First-principles data

Calculations on Zr₄Ni₂N (Fd3̄m, #227) with r²SCAN yield an RMS Fermi velocity vF,rms of 1.92 10⁵ m/s, a plasma frequency ωp along a of 1.90 eV, a b-axis plasma energy ħω_p of 1.90 eV and an ωp,c of 1.90 eV.
Calculations on Ca₃MgTe₄ (Cmmm, #65) with DD-r2SCANH with spin-orbit coupling yield an Eg^dir − Eg (DD-r2SCANH) of 0.09 eV.
Calculations on Sr3B2S6 (C2/c) with r²SCAN yield a G-modulus of 22 GPa and a Young's modulus of elasticity of 56 GPa.
Calculations on KSnSb (P63mc) with strained cells' stresses (r2SCAN) yield an AMSET input longitudinal modulus of 44 GPa.
With r2SCAN with the gap of HSE06, with independent particles, we obtain for cubic perovskite RbPaO₃ a largest principal refractive index at 450 nm of 2.01.
With PBEsol, we obtain for HfTi₄Bi₄ (I4/m, #87) (wavelength: 555, thickness: 200) a lowest principal plasma energy of 2.13 eV, a plasma frequency anisotropy ωp,mid/ωp,max along the principal axes of 0.81, a reflectance at 555 nm of 48 %, a localized surface plasmon resonance quality factor −ε1/ε2 at 555 nm of 0.00, a L* value of 75 and a colour coordinate a* of 0.00.
Calculations on a (101̄0)-oriented surface of 1T-lithium titanium disulfide with r2SCAN+rVV10 yield a surface energy per unit area of 0.86 J m-2.
Calculations on a (0001)-oriented surface of Mg₃Nb₆O₁₁ (P3̄m1, #164) with r²SCAN (remark: may be polar) yield a surface energy per unit area of 1.65 J m-2.